hexagonal Zr₂TiAl₃(101̄0) in P6₃/mmc, 9.3 Å film | HSE03 | calculated band gap 0.00 eV
orthorhombic CaO₂ (calcium dioxide) in Pna2₁, (100) surface plane, 14.0 Å film | hybrid DFT (HSE06) | calculated band gap 3.81 eV
AlGa3Sn4Te4 in Pm | HSE06+D3(BJ) (remark: doubtful) | calculated band gap 0.29 eV
monoclinic La₂ZnSi(010) in P2₁/m, 8.2 Å film | hybrid DFT (HSE06) | calculated band gap 0.00 eV